{"compound": "quartz (SiO2)", "space_group": "P3221", "system": "Ge–Na defect pair (Ge_Si–Na_i), net charge +1 e", "method": "r²SCAN", "remark": "such values missed their lab check", "ΔE_B(Si 2p) w.r.t. perfect bulk (initial-state approx., 1 atom, 4.0 Å from defect center) [eV]": 0.96}
{"compound": "beta-Si3N4", "space_group": "P63/m", "system": "O–Si defect pair (O_N–Si_N), defect charge -2, N site with CN = 3, host d(N–Si) = 1.73–1.74 Å", "method": "r²SCAN", "remark": "such values missed their lab check; the frozen core may make Si's shifts 10 to 20% too large", "ΔE_B(Si 2p) w.r.t. perfect bulk (initial-state approx., 1 atom, 1.2 Å from defect center) [eV]": -2.09, "ΔE_B(Si 2p) w.r.t. perfect bulk (initial-state approx., 1 atom, 1.3 Å from defect center) [eV]": -4.63, "ΔE_B(Si 2p) w.r.t. perfect bulk (initial-state approx., 1 atom, 2.2 Å from defect center) [eV]": -2.08, "silicon 2p initial-state core-level shift (CLS) in binding energy with respect to the pristine crystal, for the one atom with the lower value among 2 inequivalent types 2.6 Å from the center of the defect [eV]": -1.89, "initial-state ΔE_B(Si 2p) w.r.t. perfect crystal (one atom at r = 2.6 Å from defect center, higher-valued of 2 site types at this r) [eV]": -1.16, "ΔE_B(Si 2p) w.r.t. perfect bulk (initial-state approx., 1 atom, 3.2 Å from defect center) [eV]": -1.54}
{"compound": "hafnon (HfSiO4)", "system": "vacancy–H defect pair (Vac_Hf–H_i), net charge -3 e", "method": "r²SCAN", "remark": "such values missed their lab check; the frozen core may make Si's shifts 10 to 20% too large", "ΔE_B(Si 2p) w.r.t. perfect bulk (initial-state approx., 1 atom, 2.8 Å from defect center) [eV]": -1.38, "ΔE_B(Si 2p) w.r.t. perfect bulk (initial-state approx., 1 atom, 3.0 Å from defect center) [eV]": -0.40, "ΔE_B(Si 2p) w.r.t. perfect bulk (initial-state approx., 1 atom, 3.3 Å from defect center) [eV]": -1.38}
{"compound": "sinoite (Si2N2O)", "system": "H in an interstitial position, net charge -1 e", "method": "r²SCAN", "remark": "such values missed their lab check; the frozen core may make Si's shifts 10 to 20% too large", "ΔE_B(Si 2p) w.r.t. perfect bulk (initial-state approx., 1 atom, 4.8 Å from defect center) [eV]": -0.90}
{"compound": "Si", "system": "substitutional As impurity, net charge +1 e", "method": "r²SCAN", "remark": "such values missed their lab check; one k-point can split like atoms by about 0.3 eV; the frozen core may make Si's shifts 10 to 20% too large", "ΔE_B(Si 2p) relative to the perfect crystal (initial state, mean of 4 atoms 2.4 Å from the defect centre) [eV]": 0.82, "ΔE_B(Si 2p) relative to the perfect crystal (initial state, mean of 12 atoms 3.9 Å from the defect centre) [eV]": 0.32}
{"compound": "4H-SiC", "system": "C–O defect pair (C_i–O_i), polytype 4H, defect charge 0, C position with 4-fold Si coordination at 1.88-1.90 Å", "method": "r²SCAN", "remark": "such values missed their lab check; the frozen core may make Si's shifts 10 to 20% too large", "ΔE_B(Si 2p) w.r.t. perfect bulk (initial-state approx., 1 atom, 3.4 Å from defect center) [eV]": -0.35}
{"compound": "zincblende Si0.5Ge0.5", "system": "Ga–H defect pair (Ga_Si–H_i), ordered alloy, charge state 0", "method": "r²SCAN", "remark": "such values missed their lab check; one k-point can split like atoms by about 0.3 eV", "ΔE_B(Si 2p) w.r.t. perfect bulk (initial-state approx., 1 atom, 4.2 Å from defect center) [eV]": -0.07, "ΔE_B(Ge 2p) relative to the perfect crystal (initial state, mean of 2 atoms 4.3 Å from the defect centre) [eV]": 0.06, "ΔE_B(Si 2p) relative to the perfect crystal (initial state, mean of 2 atoms 4.3 Å from the defect centre) [eV]": -0.05}